Simulation summary

C3Ge2Sn5 (space group I-4m2), pressurized to 3 GPa by PBE → lattice parameter a 3.852 Å, unit-cell parameter c 27.54 Å, ρ_calc 6.298 g/cm^3, nearest-neighbor distance averaged over all atoms 2.342 Å, mean first-shell distance at the Sn site 2.327 Å
AlHf (space group P-6m2), uniaxial strain ∥ [1-100]: +1% by MS2 → density of states within about 0.2 eV of the Fermi energy 1.067 states/eV per atom, mean Fermi speed 3.780 10⁵ m/s